First-principles data

compound	symmetry	system	theory	length of lattice vector a [Å]	c-axis lattice parameter [Å]	average nearest-neighbor distance at the 4-coordinate dopant site [Å]	change in cell volume per atom [%]
ordered Mg0.5Zn0.5O	P3m1, No. 156	manganese dopant on a zinc site (Mn_Zn) (site 3 of 3), x_Mn = 11.1%	PBEsol	3.268	15.43	2.029	0.515